First-principles data

1. slab of Si(110) whose top-layer atoms are each capped with one H, etch step (*Si)(*SiH)2SiH + HBr(g) → (*Si)(*SiH)SiHBr + *SiH2 (HBr breaking the Si-Si chain bond), 1.25 nm² supercell: HSE06-D3(BJ)//r²SCAN+rVV10 (remark: its k-points omit Γ, so the gap may be too wide) calculated gap between the highest occupied and lowest unoccupied levels of the thin slab before reaction, including surface states 2.51 eV, pre-reaction highest occupied energy level of the slab with respect to vacuum -5.54 eV, lowest unoccupied orbital energy of the initial slab on the absolute vacuum scale -3.03 eV, calculated transition-state bandgap of the thin slab with surface states 2.36 eV, calculated E_gap (thin slab, incl. surface states, products adsorbed) 2.48 eV
2. gaseous NbFCl3⁻, triplet, anion of: trichlorofluoroniobium: B2GP-PLYP-D3(BJ)//ωB97X-D3(BJ) (remark: the singlet is spin-contaminated, so the true gap is probably about twice this) singlet–triplet electronic energy gap (ES − ET) 0.37 eV
3. model of the native oxide film on cobalt, wurtzite CoO(0001) with bridging OH at a surface density of 5.7 nm⁻², reaction Ru(EtCp)2 → C14H17Ru* + H* (by C-H scission, and then H2O leaves to the gas; Ru(EtCp)2 = bis(ethylcyclopentadienyl)ruthenium) at a full inhibitor layer of aniline (bound by aniline + OH* → C6H6N* + H2O; 3.6 per nm²), less one molecule per cell,, 1.40 nm² surface unit cell: HSE06-D3(BJ)//r²SCAN+rVV10 (remark: not checked against measurements; other bonds change too; the reference layer relaxed to a lower form) reaction energy with the products still adsorbed, referenced to the separated reactants 0.48 eV, ΔE_rxn (separated reactants → separated products) 1.80 eV
4. breaking of the Al-O bond by HBr(aq) in aluminum silicate modeled as the cluster Al(OH)2(H2O)-OSi(OH)3, pathway with the new ligand coordinating to the metal first, 3 additional explicit waters, preformed etchant complex at 1 mol/L: PBE0-D3(BJ)/SMD//B3LYP-D4 (remark: this method missed its lab check; the change with temperature is unreliable; the metal has fewer neighbors than in many solids, so may react far more easily than its film; the metal may hold too few waters; ωB97M-V's barriers on metals are below measured ones; forms with a further bridge, which can be much lower, were left out) log10 of the per-bond transition state theory rate in s⁻¹ at 80 °C with 1 M preformed etchant complex 4.1
5. otherwise unpassivated GaN(11-20) surface, reaction H* + H* → H2(g) (recombinative desorption) at two bonded surface atoms (Ga-H and N-H), surface cell area 1.14 nm²: rev-vdW-DF2//r²SCAN+rVV10 (remark: r2SCAN+rVV10 missed its lab check on barriers) forward activation energy 2.04 eV, reverse activation energy from the adsorbed products 1.05 eV
6. amorphous InGaZnO4, O atom (of a hydroxyl; neighbours Ga at 2.02 Å (which has 5 O), Ga at 2.08 Å (4 O), Zn at 2.10 Å (5 O); H at 0.971 Å; 0.97 Å from the defect) at an O vacancy holding two H (charge +2; as one H on metal and a hydroxyl; the missing O was bonded to 1 In and 2 Ga; nearest metals Ga at 1.9 Å, Ga at 2.1 Å, In at 2.3 Å, Zn at 2.9 Å and Zn at 3.1 Å): HSE06 on r²SCAN geometries (remark: such values missed their lab check; a learned potential made the glass; includes a lasting rearrangement of the glass) C_Q(¹⁷O) -6.03 MHz, η (EFG) 0.28
7. interstitial H in amorphous Ga-Zn oxide (Ga:Zn = 1:1): DFT-r2SCAN (remark: a learned potential made the glass; not checked against measurements; the RPA puts such levels lower in energy) standard deviation across samples of the (+1/-1) charge transition level, using the most stable site for each charge state (hydride only for charge -1) 0.13 eV, σ[ε(+1/-1)] over samples, each charge at its lowest-energy site 0.14 eV
8. amorphous HfO2 surface with an OH density of 6.7 nm⁻², reaction O-[C5H13O2Si]* + Hf(NMe2)4 → O-Hf(NMe2)3* + [C5H13O2Si]NMe2* (Hf(NMe2)4 = tetrakis(dimethylamido)hafnium) at a full inhibitor layer of trimethoxy(propyl)silane (bound by Si(nPr)(OMe)3 + H* → SiC5H13O2* + CH4O; 2.5 per nm²), in-plane cell area 1.19 nm², pressure of the gas 10 Pa: transition-state theory on ωB97M-V//r²SCAN+rVV10 (remark: not checked against measurements; from a constrained structure, not a true saddle; one patch of a glass that a learned potential made; the final products' energy is unknown; with estimated vibrations) log10 of the net rate per site in s⁻¹ at 150 °C, ignoring competing reactions -37.8, log10 of the net rate per site in s⁻¹ at 250 °C, ignoring competing reactions -32.1, log10 of the net rate per site in s⁻¹ at 350 °C, ignoring competing reactions -28.2
9. an O vacancy in amorphous In-Ga-Zn oxide (In:Ga:Zn = 4:2:3), mean over sites, Fermi level at the conduction band minimum, against ½O2: DD-PBE0 (remark: a learned potential made the glass; not checked against measurements; some of its traps are shallow in r2SCAN, and may ionise in a larger cell) E_f (q = 0) 3.50 eV
10. Fe (Im-3m), H trapped at a vacancy, ferromagnetic, H next to 5 Fe, including the vacancy's formation, H taken from H2 gas: PBEsol on rescaled RPBE geometries (remark: not checked against measurements) energy of solution ΔE_sol (ZPE not included) 1.86 eV, solution energy including RPBE zero-point energy 1.87 eV
11. zinc-blende AlAs (F-43m), As on Al's site, in its lowest form at each charge: DFT-HSE06 (remark: not checked against measurements) one third of the trace of the isotropic elastic dipole tensor, Tr(P)/3, in the 0 charge state (positive if the defect expands the lattice) 4.1 eV
12. isolated system of one neutral titanium atom and one neutral molybdenum atom, b = 0 trajectory on the lowest electronic state found, as a function of relative translational energy: scalar-relativistic LDA (remark: not checked against measurements) apsis of the collision at 1000 eV 0.578 angstrom, apsis of the collision at 3000 eV 0.3984 angstrom
13. amorphous SiO2 surface with an OH density of 4.1 nm⁻², reaction O-[C3H9Si]* + WF6 → O-WF5* + [C3H9Si]F at a full inhibitor layer of (dimethylamino)trimethylsilane (bound by SiMe3(NMe2) + H* → SiC3H9* + C2H7N; 2.8 per nm²), in-plane cell area 1.45 nm², pressure of the gas 10 Pa: transition-state theory on rev-vdW-DF2//r²SCAN+rVV10 (remark: not checked against measurements; one patch of a glass that a learned potential made; the slab has a lower form; with estimated vibrations) activation energy of the reaction from the adsorbed state, from the local Arrhenius slope at 400 °C 1.65 eV, log k (base 10, k in s⁻¹) for the surface reaction from the adsorbed state at 400 °C -1.7, log10 kr (reverse reaction, kr in s⁻¹) at 400 °C 1.5, log10 of the reaction probability at 400 °C -16.3
14. a-Zn2SiO4, reaction Si-O + HF → Si-F + H-O of one molecule with one Si-O bond, local environment of one typical 1.61 Å bond: 4 O around the attacked Si, 1 Si and 2 Zn around the leaving O, whose remaining bonds make 130° and 139° with that bond: r²SCAN+rVV10 (remark: a learned potential made the glass; other bonds change too; the molecule splits at another bond first; the attacked bond doesn't fully break) ZPVE contribution to the reaction energy ΔEr (w.r.t. the gas-phase reactant and guest-free glass) 0.05 eV
15. reaction Ir(cod)* → Ir(cyclo[CCH2CH2CHCHCH2CH2CH])* + H* on Si-terminated IrSi(011) (axes b < a < c), cod: 1,5-cyclooctadiene: r²SCAN+rVV10//rev-vdW-DF2 (remark: this method puts whole depositions too far uphill) ΔrE for separately adsorbed species 0.05 eV
16. hexagonal Ca5Pb3 (P63/mcm), relaxed using the r2SCAN functional: DFT-r2SCAN average Fermi velocity 2.61 ×10⁵ m/s
17. an interstitial O2 molecule in amorphous In-Zn oxide (In:Zn = 1:1), charge 0, as a triplet O2 molecule, with O bonded to Zn at 2.39 Å, and O bonded to Zn at 2.46 Å: DFT-r2SCAN (remark: a learned potential made the glass) interatomic distance in the O–O bond 1.227 angstrom, highest harmonic vibrational frequency of the defect atoms (host fixed) 1406 cm⁻¹, mean atoms-in-molecules (AIM) charge of that oxygen -0.13 e
18. 1,3-dimethylimidazol-2-ylidene adsorbed on hydroxylated anatase TiO2(001), with 4.7 terminal OH per nm², coverage 0.78 per nm², intact: r²SCAN+rVV10 (remark: the real surface's reconstruction is left out; at best metastable, as a reacted form is lower in r2SCAN+rVV10) shortest bond from adsorbate C to surface Ti 2.29 angstrom, largest-magnitude change in C-N bond length on adsorption (signed) 0.011 angstrom
19. third transition state in the aqueous cleavage of the Si-O bond of Si(OSiH3)F2-OSiH3 (a cluster model of SiO2) by HF with H3O⁺, 3 further explicit waters, etchant at 1 mol/L, its parts already together, associative path; at this point: Si-O breaks: ωB97M-V/SMD//B3LYP-D4 Wiberg bond order (WBO) of the silicon–oxygen bond to the leaving group 0.22, IAO net charge q(Si) of the central atom 2.07 e, charge of the departing O atom in the intrinsic atomic orbital basis -0.86 e
20. 4H-SiC (P63mc), La on C's site, 4H polytype, hexagonal (h) C site, charge -1, La relaxed off the site: DFT-PBEsol (remark: from a small supercell, whose images affect the defect strongly) shortest La–Si distance among the neighbors of La and of its initial site 2.60 angstrom, radial force constant for the shortest La–Si contact (counting Si atoms neighbouring La or its unrelaxed site) 9.0 eV/Å², d(La–C) for the 2 closest C neighboring La or its starting site 2.62 angstrom, spring constant for stretching between lanthanum and each of the 2 closest carbon atoms adjacent to it or to its initial position 2.1 eV/Å², d(La–Si) for the 2nd–3rd closest Si neighboring La or its starting site 2.69 angstrom, La–Si stretching force constant for the 2nd to 3rd nearest Si atoms among the neighbors of La and of its initial site 7.8 eV/Å²
21. interstitial H in amorphous In-Ga-Zn oxide (In:Ga:Zn = 1:1:2), charge +1, as a hydroxyl whose O is bonded to Zn at 1.92 Å, Zn at 2.01 Å, In at 2.45 Å, with the next O 1.74 Å from H: DFT-r2SCAN (remark: a learned potential made the glass; this method's wavenumbers just missed their lab check) ν_O-H (harmonic) 3268 cm⁻¹, d_O-H 0.988 angstrom, q_Bader(H) 0.62 e
22. NH2N* dissociation to NHN* + H* at the (110) surface of molybdenum: rev-vdW-DF2 length of the breaking N-H bond in the transition state 1.45 angstrom, transition-state imaginary-mode wavenumber with immobile slab atoms, sign dropped 1272 cm⁻¹, total net Bader charge of the adsorbed species in the TS geometry -1.07 e, ZPE correction to the forward barrier -0.23 eV
23. hexagonal tantalum(III) nitride (TaN) (P-6m2), vacancy-assisted Cu migration, substitutional on the N site, paired with V_N: DFT-r2SCAN (remark: this method missed its lab check; may not be converged with the cell's size) activation energy of diffusion at a fixed vacancy concentration 2.53 eV
24. bcc-Mo(110)/Ta2ON/bcc-Mo(110) with a roughly 10 Å melt-quenched Ta2ON layer, lowest-energy of 3 small samples, layers listed bottom to top, close-packed rows parallel: DFT-r2SCAN (remark: this method missed its lab check; a learned potential made the glass; the film is partly ordered) unrelaxed work of separation at the weakest rigid cut 4.25 J m⁻², relaxed work of separation at the weakest rigid cut 1.82 J m⁻², rigid W_sep between the lower Mo and the Ta2ON 5.88 J m⁻², rigid work of adhesion of the Ta2ON/top Mo interface 5.51 J m⁻²
25. gaseous Ni(acac)2, acac: acetylacetonate: PBE0-D3(BJ) (remark: a ground state's spin is unsure) static dipole moment 0.00 D, HOMO energy (E_HOMO) -6.22 eV, calculated H-L gap 5.15 eV, zero-point energy 597.6 kJ/mol, absolute entropy at 298 K and standard pressure 535 J/(mol K)
26. reaction ZnCl(NSi2H6)(g) + e⁻ → Zn(NSi2H6)⁺(g) + Cl(g) + 2e⁻: PBE0-D3(BJ)//ωB97X-D3(BJ) (remark: not checked against measurements) thermodynamic threshold energy at 0 K 12.64 eV
27. oxygen vacancy (V_O) in amorphous indium gallium zinc oxide with In:Ga:Zn = 2:1:2, independent structural model 2 with 161 atoms: HISS + transition-state theory with r²SCAN prefactors (remark: a learned potential made the glass; not checked against measurements) log D (base 10, D in cm²/s) at 100 °C with EF pinned at the CBM and trapping in the 0 charge state -26.2, log D (base 10, D in cm²/s) at 200 °C with EF pinned at the CBM and trapping in the 0 charge state -20.8, log D (base 10, D in cm²/s) at 300 °C with EF pinned at the CBM and trapping in the 0 charge state -17.3, log D (base 10, D in cm²/s) at 400 °C with EF pinned at the CBM and trapping in the 0 charge state -14.9
28. V_O near the interfaces of a Hf0.5Zr0.5O2/SiO2 bilayer on Si(001), 0.4 Å into the amorphous SiO2 from interface 3, the second interface of SiO2 with Hf0.5Zr0.5O2, at a site bonded to 1 Hf + 1 Si + 1 Zr, Fermi level at the VBM of Si, against O2 molecules: DFT-r2SCAN (remark: one site in one model; not checked against measurements) E_f (q = 0) 5.70 eV
29. reaction Ru(CH2CHCH2)2(cod)(g) + 28 O3(g) → Ru(s) + 14 CO2(g) + 11 H2(g) + 28 O2(g), cod: 1,5-cyclooctadiene: ωB97M-V with measured sublimation enthalpies (remark: this method missed its lab check) ΔrH(298 K) -111.17 eV
30. gaseous Ca(allyl)2: PBE0-D3(BJ) shortest Ca–C bond distance between the central atom and a ligand 2.535 angstrom, r_max(Ca–C), central atom to ligand 2.559 angstrom, IAO net atomic charge on the central calcium atom 1.87 e, QTAIM atomic charge q(Ca) at the central atom 1.51 e
31. perovskite-structured SrTiO3, epitaxial (111) film, +1% in-plane biaxial strain, P1 symmetry: DFT-PBEsol (remark: not checked against measurements) lowest non-acoustic phonon frequency at the gamma point (20-atom cell, LO-TO splitting omitted) 29 cm⁻¹, highest Γ-point optical phonon frequency (20-atom cell, without LO-TO splitting) 810 cm⁻¹
32. AlCl3 adsorbed on the clean m-WO3(001) surface, coverage 0.92 × 10¹⁴ cm⁻², molecular state: r²SCAN+rVV10 surface distortion energy 0.73 eV, ΔE_def of the adsorbate 0.66 eV, interaction energy (E_int) of the distorted fragments, adsorbate and surface -3.51 eV, E_ads,nl (nonlocal dispersion part of the adsorption energy) -0.45 eV, change in zero-point vibrational energy on adsorption 0.04 eV, ω_max of the adsorbate (harmonic) 587 cm⁻¹